compound  case  functional  remark  result
bare Cu(111)  reaction HfCp(NMe2)3 → C11H22HfN3* + H* (by C-H scission; HfCp(NMe2)3 = (cyclopentadienyl)tris(dimethylamido)hafnium) at a full inhibitor layer of butanoic acid (bound by nPrCOOH → C4H7O2* + ½ H2; 6.1 per nm²), less one molecule per cell,, 1.48 nm² cell, gas at 10 Pa  transition-state theory on rev-vdW-DF2//r2SCAN+rVV10  not checked against measurements; a higher saddle may lie on the way; a product has no bond to the surface, and might desorb; an unconfirmed saddle; assumes that the H is carried off; the inhibitors move aside, over an unknown barrier; with estimated vibrations  log10 of the net rate per site in s⁻¹, ignoring competing reactions (150 °C) -32.5; log10 of the net rate per site in s⁻¹, ignoring competing reactions (250 °C) -26.8; log10 of the net rate per site in s⁻¹, ignoring competing reactions (350 °C) -22.9
amorphous HfO2 surface with an OH density of 6.7 nm⁻²  reaction [C3H7O]* + Hf(NMe2)4 → NMe2* + [C3H7O]Hf(NMe2)3 (Hf(NMe2)4 = tetrakis(dimethylamido)hafnium) at a full inhibitor layer of isopropanol (bound by iPrOH + OH* → C3H7O* + H2O; 5.0 per nm²), less one molecule per cell,, 1.19 nm² supercell, gas pressure 10 Pa  transition-state theory on r2SCAN+rVV10  not checked against measurements; an unconfirmed saddle; one patch of a glass that a learned potential made; with estimated vibrations  log10 of the net rate per site in s⁻¹, ignoring competing reactions (150 °C) -35.0; log10 of the net rate per site in s⁻¹, ignoring competing reactions (250 °C) -29.8; log10 of the net rate per site in s⁻¹, ignoring competing reactions (350 °C) -26.2
(0001) surface of ruthenium with all fcc hollow sites occupied by hydrogen atoms  reaction Hf(NMe2)4 → Hf(NMe2)3* + NMe2* (Hf(NMe2)4 = tetrakis(dimethylamido)hafnium), 1.01 nm² supercell, gas pressure 10 Pa  transition-state theory on r2SCAN+rVV10  this method missed its lab check on sticking probabilities; a structure isn't fully relaxed; another reaction may be faster; crowded by its periodic images; from a constrained structure, not a true saddle; the product can fall back, so it assumes a further step that takes 1 s; with estimated vibrations  log10 of the net rate per site in s⁻¹, ignoring competing reactions (150 °C) -11.4; log10 of the net rate per site in s⁻¹, ignoring competing reactions (250 °C) -12.4; log10 of the net rate per site in s⁻¹, ignoring competing reactions (350 °C) -13.1; log10 of the net rate per site in s⁻¹, ignoring competing reactions (450 °C) -13.6
clean (110) facet of W  reaction [C4H9S]* + WCl5 → Cl* + [C4H9S]WCl4 at a full inhibitor layer of butanethiol (bound by BuSH → C4H9S* + ½ H2; 6.1 per nm²), 1.48 nm² supercell, gas pressure 10 Pa  transition-state theory on optB88-vdW//r2SCAN+rVV10  not checked against measurements; a higher saddle may lie on the way; an inhibitor lifts off the surface, over an unknown barrier; from a constrained structure, not a true saddle; includes a rearrangement of the surface; the adsorbed precursor is ionized, so this holds only at about one per cell; the separated products may be too high; the top may be a constrained point on the way into the layer; with estimated vibrations  log10 of the net rate per site in s⁻¹, ignoring competing reactions (250 °C) -16.2; log10 of the net rate per site in s⁻¹, ignoring competing reactions (400 °C) -12.7; log10 of the net rate per site in s⁻¹, ignoring competing reactions (550 °C) -10.5
clean (110) facet of Mo  reaction C5H13O2Si* + H2 → C5H14O2Si + H* at a full inhibitor layer of trimethoxy(propyl)silane (bound by Si(nPr)(OMe)3 → SiC5H13O2* + CH2O* + ½ H2; 2.0 per nm²), 1.54 nm² supercell, gas pressure 10 Pa  transition-state theory on r2SCAN+rVV10  this method missed its lab check on layers' densities and losses; a lower path may exist; an unconfirmed saddle; the loss may only thin the layer; the saddle may be that of another motion; with estimated vibrations  log10 of the net rate per site in s⁻¹, ignoring competing reactions (150 °C) -9.5; log10 of the net rate per site in s⁻¹, ignoring competing reactions (250 °C) -6.6; log10 of the net rate per site in s⁻¹, ignoring competing reactions (350 °C) -4.9; log10 of the net rate per site in s⁻¹, ignoring competing reactions (450 °C) -3.6
non-crystalline Al2O3 with an areal fluorine density of 7.2 atoms nm⁻²  reaction Ru(PhEt)(Et-chd) → Ru(PhEt)* + Et-chd (Ru(PhEt)(Et-chd) = (1-ethyl-1,4-cyclohexadiene)(ethylbenzene)ruthenium), 1.11 nm² supercell, gas pressure 10 Pa  transition-state theory on optB88-vdW//r2SCAN+rVV10  r2SCAN+rVV10 missed its lab check on sticking probabilities; a higher saddle may lie on the way; a lower path may exist; crowded by its periodic images; one patch of a glass that a learned potential made; the saddle may be that of another motion; the slab has a lower form  log10 of the net rate per site in s⁻¹, ignoring competing reactions (150 °C) -9.3; log10 of the net rate per site in s⁻¹, ignoring competing reactions (250 °C) -4.9; log10 of the net rate per site in s⁻¹, ignoring competing reactions (350 °C) -3.8; log10 of the net rate per site in s⁻¹, ignoring competing reactions (450 °C) -3.2
dried amorphous SiO2, with strained, exposed Si and 1.4 free OH per nm²  reaction Ru(tmm)(CO)3 → Ru(tmm)(CO)2* + CO (Ru(tmm)(CO)3 = tricarbonyl(trimethylenemethane)ruthenium) at a full inhibitor layer of (dimethylamino)trimethylsilane (bound by SiMe3(NMe2) → SiC3H9* + C2H6N*; 0.7 per nm²), 1.45 nm² cell, gas at 10 Pa  transition-state theory on ωB97M-V//r2SCAN+rVV10  not checked against measurements; one patch of a glass that a learned potential made; the slab has a lower form; with estimated vibrations  log10 of the net rate per site in s⁻¹, ignoring competing reactions (150 °C) -9.7; log10 of the net rate per site in s⁻¹, ignoring competing reactions (250 °C) -8.1; log10 of the net rate per site in s⁻¹, ignoring competing reactions (350 °C) -6.9
TiN (100), bare  reaction Mn(EtCp)2 → Mn(EtCp)* + EtCp* (Mn(EtCp)2 = bis(ethylcyclopentadienyl)manganese), 1.16 nm² supercell, gas pressure 10 Pa  transition-state theory on rev-vdW-DF2//r2SCAN+rVV10  this method missed its lab check on sticking probabilities; a higher saddle may lie on the way; a lower path may exist; a structure isn't fully relaxed; crowded by its periodic images; the adsorbed molecule has a nearly broken bond; the gas's spin state is unsure; the product can fall back, so it assumes a further step that takes 1 s  log10 of the net rate per site in s⁻¹, ignoring competing reactions (150 °C) 4.2; log10 of the net rate per site in s⁻¹, ignoring competing reactions (250 °C) 4.2; log10 of the net rate per site in s⁻¹, ignoring competing reactions (350 °C) 4.1; log10 of the net rate per site in s⁻¹, ignoring competing reactions (450 °C) 4.0
bare TaN(100), cubic phase, distorted  reaction Ru(chd)(CO)3 → Ru(chd)(CO)2* + CO* (Ru(chd)(CO)3 = tricarbonyl(1,3-cyclohexadiene)ruthenium), 1.54 nm² supercell, gas pressure 10 Pa  transition-state theory on rev-vdW-DF2//r2SCAN+rVV10  this method missed its lab check on sticking probabilities; a structure isn't fully relaxed; its electronic state is in doubt; the ideal slab's distortion is peculiar to this cell; the product can fall back, so it assumes a further step that takes 1 s; the saddle may be that of another motion  log10 of the net rate per site in s⁻¹, ignoring competing reactions (150 °C) -2.4; log10 of the net rate per site in s⁻¹, ignoring competing reactions (250 °C) -1.5; log10 of the net rate per site in s⁻¹, ignoring competing reactions (350 °C) -1.0; log10 of the net rate per site in s⁻¹, ignoring competing reactions (450 °C) -0.6
amorphous InGaZnO4 surface with an OH density of 6.9 nm⁻²  reaction O-H* + Hf(OtBu)4 → O-Hf(OtBu)3* + tBuOH (Hf(OtBu)4 = tetrakis(tert-butoxo)hafnium), 2.33 nm² supercell, gas pressure 10 Pa  transition-state theory on r2SCAN+rVV10  this method missed its lab check on sticking probabilities; includes a rearrangement of the surface; one patch of a glass that a learned potential made; the adsorbed molecule has a nearly broken bond; the slab has a lower form  log10 of the net rate per site in s⁻¹, ignoring competing reactions (150 °C) 4.1; log10 of the net rate per site in s⁻¹, ignoring competing reactions (250 °C) 4.0; log10 of the net rate per site in s⁻¹, ignoring competing reactions (350 °C) 4.0; log10 of the net rate per site in s⁻¹, ignoring competing reactions (450 °C) 4.0
wz-CoO(0001) with 5.7 bridging OH nm⁻², as a model of the native oxide on cobalt  reaction O-[C3H9Si]* + Hf(NMe2)4 → O-Hf(NMe2)3* + [C3H9Si]NMe2 (Hf(NMe2)4 = tetrakis(dimethylamido)hafnium) at a full inhibitor layer of (dimethylamino)trimethylsilane (bound by SiMe3(NMe2) + H* → SiC3H9* + C2H7N; 2.8 per nm²), less one molecule per cell,, 1.40 nm² supercell, gas pressure 10 Pa  transition-state theory on optB88-vdW//r2SCAN+rVV10  not checked against measurements; this method nearly closes the oxide's gap; with estimated vibrations  log10 of the net rate per site in s⁻¹, ignoring competing reactions (150 °C) -9.2; log10 of the net rate per site in s⁻¹, ignoring competing reactions (250 °C) -8.9; log10 of the net rate per site in s⁻¹, ignoring competing reactions (350 °C) -8.6
amorphous MoO3 slab with a surface OH density of 4.1 per nm², modeling the native oxide on molybdenum  reaction O-H* + MoCl5 → O-MoCl4* + HCl at a full inhibitor layer of (dimethylamino)trimethylsilane (bound by SiMe3(NMe2) + H* → SiC3H9* + C2H7N; 2.7 per nm²), less one molecule per cell,, 1.46 nm² supercell, gas pressure 10 Pa  transition-state theory on optB88-vdW//r2SCAN+rVV10  not checked against measurements; from a constrained structure, not a true saddle; one patch of a glass that a learned potential made; the products lie above the transition state; with estimated vibrations  log10 of the net rate per site in s⁻¹, ignoring competing reactions (250 °C) 4.1; log10 of the net rate per site in s⁻¹, ignoring competing reactions (400 °C) 3.7; log10 of the net rate per site in s⁻¹, ignoring competing reactions (550 °C) 3.2
CoSi2(111) (bare, Si-Co-Si termination)  reaction HfCl4 → HfCl3* + Cl* at a full inhibitor layer of butanethiol (bound by BuSH → C4H9S* + H*; 3.6 per nm²), less one molecule per cell,, 1.10 nm² supercell, gas pressure 10 Pa  transition-state theory on optB88-vdW//r2SCAN+rVV10  not checked against measurements; from a constrained structure, not a true saddle; the product can fall back, so it assumes a further step that takes 1 s; the top may be a constrained point on the way into the layer; with estimated vibrations  log10 of the net rate per site in s⁻¹, ignoring competing reactions (150 °C) -4.5; log10 of the net rate per site in s⁻¹, ignoring competing reactions (250 °C) -6.1; log10 of the net rate per site in s⁻¹, ignoring competing reactions (350 °C) -7.2
amorphous Si3N4 with 4.3 NH2 and 4.3 NH per nm²  reaction N-H* + Ru(EtCp)2 → N-Ru(EtCp)* + EtCpH (Ru(EtCp)2 = bis(ethylcyclopentadienyl)ruthenium) at a full inhibitor layer of pinacolborane (bound by HBpin + H* → BC6H12O2* + H2; 1.7 per nm²), 1.16 nm² cell, gas at 10 Pa  transition-state theory on ωB97M-V//r2SCAN+rVV10  not checked against measurements; its edge-sharing tetrahedra may be unusually reactive; one patch of a glass that a learned potential made; the slab has a lower form; with estimated vibrations  log10 of the net rate per site in s⁻¹, ignoring competing reactions (150 °C) -27.1; log10 of the net rate per site in s⁻¹, ignoring competing reactions (250 °C) -21.6; log10 of the net rate per site in s⁻¹, ignoring competing reactions (350 °C) -18.2
Si0.5Ge0.5(100)-(2×1), with one H on each dimer atom  reaction Si-H* + MoF6 → Si-MoF5* + HF, 1.22 nm² cell, gas at 10 Pa  transition-state theory on HSE06-D3(BJ)//r2SCAN+rVV10  r2SCAN+rVV10 missed its lab check on sticking probabilities; a higher saddle may lie on the way; a structure isn't fully relaxed; an electron probably moves on adsorption; its electronic state is in doubt; one random arrangement of the alloy; with estimated vibrations  log10 of the net rate per site in s⁻¹, ignoring competing reactions (150 °C) -0.5; log10 of the net rate per site in s⁻¹, ignoring competing reactions (250 °C) -0.1; log10 of the net rate per site in s⁻¹, ignoring competing reactions (350 °C) 0.1; log10 of the net rate per site in s⁻¹, ignoring competing reactions (450 °C) 0.3
bare (001) face of TiSi2 in the C54 structure (Strukturbericht notation)  reaction C3H9Si* → CH3* + C2H6Si* at a full inhibitor layer of (dimethylamino)trimethylsilane (bound by SiMe3(NMe2) → SiC3H9* + C2H6N*; 1.3 per nm²), 1.57 nm² of surface per supercell  transition-state theory on r2SCAN+rVV10  this method missed its lab check on layers' densities and losses; faster ways of decomposing weren't searched; the product can fall back, so it assumes a further step that takes 1 s; the products may lie far above their lowest places; the slab has a lower form; with estimated vibrations  log10 of the net rate per site in s⁻¹, ignoring competing reactions (150 °C) -6.8; log10 of the net rate per site in s⁻¹, ignoring competing reactions (250 °C) -5.5; log10 of the net rate per site in s⁻¹, ignoring competing reactions (350 °C) -4.6; log10 of the net rate per site in s⁻¹, ignoring competing reactions (450 °C) -4.0